{"formula": "HgNaCsSe2", "sg": "Cmme", "xc": "r2SCAN+rVV10", "effective mass of holes in the b direction [mₑ]": 0.92, "effective hole mass along the crystallographic c axis [mₑ]": 1.7, "effective hole mass parallel to a [mₑ]": 12}
{"formula": "CrAlNiO4", "sg": "P4122", "xc": "r2SCAN+U", "modulus of rigidity (G) [GPa]": 103, "E [GPa]": 268, "Poisson's ratio (μ)": 0.30, "theoretical density [g/cm³]": 4.92, "incompressibility K [GPa]": 221, "universal anisotropy index A^U": 0.05}